At the r2SCAN+rVV10 level, orthorhombic PbLi$_{2}$S$_{3}$ (Cmc2$_{1}$) shows a modulus of rigidity (G) of 13 GPa and an elastic modulus of 35 GPa.
At the r2SCAN meta-GGA level, LiEuAs (Pnma) shows a modulus of rigidity (G) of 32 GPa and an elastic modulus of 78 GPa.
According to r2SCAN+rVV10, tetragonal CuPbO$_{2}$ (P4/nmm) has a modulus of rigidity (G) of 45 GPa and an elastic modulus of 109 GPa.
At the r2SCAN meta-GGA level, rhombohedral AgNaBr$_{2}$ (R$\bar{3}$m) shows a modulus of rigidity (G) of 11 GPa and an elastic modulus of 30 GPa.
At the r2SCAN+rVV10 level, trigonal Si$_{2}$B$_{11}$O$_{10}$S$_{7}$ (P$\bar{3}$) shows a modulus of rigidity (G) of 28.4 GPa and an elastic modulus of 70.6 GPa.
At the r2SCAN meta-GGA level, rhombohedral YbEuPCl (R$\bar{3}$m) shows a modulus of rigidity (G) of 29.6 GPa and an elastic modulus of 70 GPa.
At the r2SCAN meta-GGA level, hexagonal OsTc$_{2}$C (P$\bar{6}$m2) shows a modulus of rigidity (G) of 237 GPa and an elastic modulus of 589 GPa.
According to GGA-PBE, B2 RhGd has a modulus of rigidity (G) of 28.7 GPa and an elastic modulus of 79 GPa.